According to r2SCAN+rVV10, a free-standing (101) film of 2 cation layers cut from tetragonal (P42/nmc) Hf0.5Zr0.5O2 (indexed on a 3.6 × 3.6 × 5.2 Å cell, Hf and Zr in alternate planes, with 4 × (O replaced by 2 F) on each face per 45 Å² cell) (remark: not checked against measurements; the film left that phase as it relaxed, and what it became depends on the search; the phase may yet survive in DFT) has an excess normal force per unit width per face along the 7.16 Å cell edge (positive in tension) of -1.70 N/m, an excess stress per surface transverse to the 7.16 Å cell edge (positive values tensile) of 0.46 N/m and a magnitude of the excess stress σxy per face (x along the 7.16 Å cell edge) of 1.49 N/m.